First-principles data

the reaction SiH3Cl* → SiH2Cl* + H* on Si-terminated NbSi2(10-12) precovered with 13.7 Si per nm², 1.53 nm² cell; rev-vdW-DF2 (remark: this method missed its lab check on clean surfaces' barriers; the layer has a lower arrangement that the search missed; it binds differently on the clean surface); energy of the transition state less that on the clean surface, both relative to the gas 1.09 eV
BN (boron nitride) (No. 216), O incorporated on the N sublattice (O_{N}), net charge +1 e; HSE06 (partly with r2SCAN force constants) + T-matrix (remark: not checked against measurements; the defect's scattering is probably a little low; a charged defect's resonance can depend on the cell's size); lowest resonant phonon-scattering frequency (sharp or broad, from the scattering phase shifts) 18 THz
amorphous indium gallium oxide with an atomic In:Ga ratio of 1:5, 12 non-hydroxyl O atoms (those within 4 Å of the defect) at interstitial H (charge -1; as a hydroxyl; nearest metals Ga at 2.4 Å, Ga at 2.6 Å, Ga at 2.7 Å, Ga at 2.7 Å and Ga at 2.8 Å); r²SCAN (remark: not checked against measurements; a learned potential made the glass; metals trap two of the electrons, and in HSE06 such forms are almost never as stable as charge +1; without the cell's charged background, about 0.2 eV higher per unit of positive charge); mean initial-state O 1s binding-energy shift (relative to the same atoms without the defect) -0.05 eV
In-Ga-Zn oxide (amorphous, 1:2:1 metal atomic ratio), O atom (neighbours Ga at 1.93 Å (which has 3 O), In at 2.15 Å (6 O), In at 2.22 Å (5 O); 2.9 Å from the defect) at an O vacancy holding one H (charge 0; as H on metal; the missing O was bonded to 1 In, 2 Ga and 1 Zn; nearest metals Ga at 1.8 Å, In at 1.9 Å, Zn at 2.6 Å, Ga at 2.6 Å and In at 3.6 Å); HSE06 on r2SCAN geometries (remark: not checked against measurements; a learned potential made the glass; this form is never the stable one in HSE06); isotropic ¹⁷O hyperfine coupling -58.4 MHz; principal ¹⁷O hyperfine value (smallest in size) -44.4 MHz; principal ¹⁷O hyperfine value (middle in size) -44.8 MHz; principal ¹⁷O hyperfine value (largest in size) -86.0 MHz